Simulation summary

Within LDA on PBEsol geometries, randomly distributed Ar_Al substitutional defects in nickel monoaluminide [Pm-3m] (6% of Al sites, equivalent to 2.8 per 100 total lattice sites) (remark: many defects may have changed form on relaxing) is found to have an electronic density of states at the Fermi energy, N(E_F) of 0.41 states/(eV atom).

Within PBEsol on rescaled r2SCAN geometries, a suspended (100)-oriented film, 0.73 nm in thickness, of PtAl [P213] (6-atomic-layer slab, both surfaces Al/Pt-terminated and cut 0.92 Å above the next Al/Pt layer, ordered N adlayer on the top surface at 4.2 atoms/nm²) is found to have a DOS at E_F per conductor atom of 0.326 states/(eV atom).

Randomly placed Ta atoms on Al sites in CuAl2 [I4/mcm] (2.9 per 100 lattice sites, or 4% of the Al sites) was studied in DFT-PBEsol, where its electronic density of states at the Fermi energy, N(E_F) equals 0.34 states/(eV atom).

Within RPBE on rescaled r2SCAN geometries, a free-standing 1.1 nm thick (111) film of OsSi [Pm-3m] (13 atomic layers, both faces Si-terminated) is found to have an electronic density of states at the Fermi energy, N(E_F) of 0.335 states/(eV atom).